DFT results

1. cubic Br₃La₃Si (I4₁32), (2 1 0) surface plane: r2SCAN surface energy γ 0.54 J/m2
2. NiSeO4 (Cmcm): r2SCAN density 4.82 g cm⁻³, decomposition energy ΔEd (compound minus competing phases) -47 meV per atom, E_coh 3.97 eV atom⁻¹ [experiment: density 4.808 g/cm³ (NiSO4 type, 298 K, X-ray density, X-ray powder diffraction)]
3. hexagonal BBeHf (P6₃/mmc), (101̄3) surface plane: r2SCAN work function φ 3.84 eV
4. cubic Al₄As₃Sb (P4̄3m): first-order quasi-harmonic phonons in HSE06 (with r²SCAN's k-mesh correction) quasi-harmonic atomic volume at 300 K (HSE06) 24.59 Å3/atom, fraction of the positive expansion contribution compensated by NTE modes (mode Grüneisen parameter γi < 0) at 300 K, calculated with HSE06 23 %
5. Sc4CS2 (R-3m): r²SCAN+rVV10 average surface energy of the equilibrium crystal shape 1.12 J/m2, flatness of the Wulff polyhedron 1.035, Wulff shape elongation 1, ECS sphericity 0.85, formation energy at a particle size of 5 nm -1.314 eV atom⁻¹
6. orthorhombic In₂LaPd (Cmcm), (0 1 0) surface plane: LDA work function φ 3.33 eV
7. rhombohedral PbS₂Sr (R3̄m): r2SCAN computed bandgap energy 2.17 eV
8. tetragonal Ge₂Se₆Si (I4̄2d), (1 1 6) surface plane: r²SCAN+rVV10 (remark: may be polar) surface energy γ 0.64 J/m2
9. monoclinic Cl₂MgO₈ (P2₁/c), ion: Ni2+, site: Mg: NEVPT2 position of the ³T_2(³F) band of Ni²⁺ 0.77 eV, Ni²⁺ ³A_2 → ³T_1(F) transition energy 1.34 eV, Ni²⁺ ³T_1(P) band position 3.04 eV
10. orthorhombic Ba₂CuO₃ (Immm): r²SCAN+rVV10 G-modulus 42 GPa, modulus of elasticity 110 GPa
11. HfTi3N4 (Cmmm): PBEsol average surface energy of the equilibrium crystal shape 1.519 J/m2, flatness of the Wulff polyhedron 1, Wulff shape elongation 1.01, ECS sphericity 0.81, formation energy at a particle size of 5 nm -1.743 eV atom⁻¹
12. orthorhombic CuHfSi₄Zr (Cmcm), (0 1 0) surface plane: r2SCAN work function φ 4.20 eV
13. monoclinic C₃Ti₄ (C2/m): PBEsol density 4.80 g cm⁻³, decomposition energy ΔEd (compound minus competing phases) 94 meV per atom, N(EF) 0.37 per eV per atom
14. monoclinic AsGePZn (Cc): the study of doping limits (r²SCAN, against HSE06's band edges) EF − EV at the p-type doping limit -0.26 eV, n-type doping limit below the CBM 0.43 eV
15. podlesnoite (BaC₂Ca₂F₂O₆): r²SCAN+rVV10 G-modulus 35 GPa, modulus of elasticity 91 GPa
16. monoclinic NaO₈W₂Y (C2/m): r2SCAN density 6.62 g cm⁻³, decomposition energy ΔEd (compound minus competing phases) -37 meV per atom, E_coh 6.38 eV atom⁻¹